Simulation summary

## Li₄Sr₃Si₂N₆ [C2/m, No. 12], neutral V(Sr) center (16-fold site), 45-atom supercell
r²SCAN+D3(BJ)-ATM results
remark: doubtful: the moment doesn't fit the electron count, so bands are partly filled on this k-mesh
net spin magnetic moment per cell: 1.728 μ_B
maximum local spin moment: 0.172 μ_B

## MgLaSn intermetallic [I4/mmm, No. 139], (100) slab, slab thickness = 4.5 Å
hybrid DFT (HSE06) results
remark: doubtful: it includes the strain energy of another functional's geometry
specific surface energy: 1.01 J/m²

## Pd₂Al intermetallic [Pnma, No. 62], Fe(Pd) center (site 2 of 2), 1/16 substitution
hybrid DFT (HSE06) results
ΔE_sub: 1.24 eV

## Mg₂Cd₄S₂Te₃Se [C2, No. 5]
DFT (LDA) results
volume per atom: 22.9 Å^3/atom

## platinum nickel fluoride (PtNiF₂) [R3̄m, No. 166], (112̄0) slab, slab thickness = 7.0 Å
r²SCAN+rVV10 results
magnetic moment per atom: 0.70 μB per atom

## CsCl-type YAl
LAK results
density of states within about 0.4 eV of the Fermi energy: 0.318 states/eV per atom

## Mg₄PdBi intermetallic [C2/c, No. 15]
DFT (r2SCAN) results
lattice constant a: 8.079 Å
b: 12.68 Å
length of lattice vector c: 5.614 Å

## Sc₅As₂Se₂ [Cmce, No. 64]
OFR2 results
density of states within about 0.4 eV of the Fermi energy: 0.779 states/eV per atom

## ordered YIn₀.₂Al₀.₈ [P4/mmm, No. 123], (110) slab, slab thickness = 5.1 Å
DFT (LDA) results
theoretical energy band gap: 0.00 eV

## Ni₇Cu₃ intermetallic [C2/m, No. 12]
DFT (r2SCAN) results
formation energy: 0.05 eV/atom

## V2FeNi3Zn6 [I4mm]
DFT-PBEsol results
remark: doubtful
theoretical energy band gap: 0.00 eV

## barium magnesium tin arsenide (BaMgSnAs₂) [Cmc2₁, No. 36], (100) slab, slab thickness = 4.5 Å
hybrid DFT (HSE06) results
theoretical smallest direct gap: 1.901 eV

## Cs₂TcBr₄I₂ [I4/mmm, No. 139], (100) slab, slab thickness = 7.8 Å
hybrid DFT (HSE06) results
electron work function: 5.80 eV

## spinel Rb₂HgC₄N₄
DD-r²SCANH results
theoretical largest energy gap near the Fermi level: 10.20 eV
theoretical occupied-unoccupied gap: 10.20 eV

## Rb₂VF₂Cl₄ [C2/m, No. 12]
hybrid DFT (HSE06) results
theoretical energy band gap: 3.13 eV

## Ca₃BPO₃ [P6₃/mmc, No. 194], Al(B) center, 1/6 substitution
hybrid DFT (HSE06) results
theoretical largest energy gap near the Fermi level: 2.904 eV
theoretical occupied-unoccupied gap: 2.904 eV